| compound | case | method | remark | ¹⁷O quadrupole coupling constant (C_Q) [MHz] | ηQ |
|---|---|---|---|---|---|
| a-InGaZnO4 at a low density of 5.53 g/cm³ | O atom (bonded to 1 In, 1 Ga and 1 Zn; 3.62 Å from the defect) at interstitial H (charge -1; as a hydroxyl; nearest metals In at 2.5 Å, Ga at 2.6 Å, In at 2.8 Å, In at 2.8 Å and Zn at 2.9 Å) | r2SCAN meta-GGA | such values missed their lab check; a learned potential made the glass; it may ionize in a larger cell; metals trap two of the electrons, and in HSE06 such forms are almost never as stable as charge +1 | 4.31 | 0.24 |